According to r2SCAN meta-GGA, Ru₅ZnAl₇ in Cmmm has a spin polarisation of the current, negative for the minority spin of 0.00 %, a lowest plasma frequency of any direction of 2.18 eV, a highest plasma frequency of any direction of 4.37 eV, a resistivity times mean free path of 18.1 10⁻¹⁶ Ω m², a resistivity times mean free path, along the best axis of 13.7 10⁻¹⁶ Ω m² and a resistivity times mean free path, along the worst axis of 48.5 10⁻¹⁶ Ω m².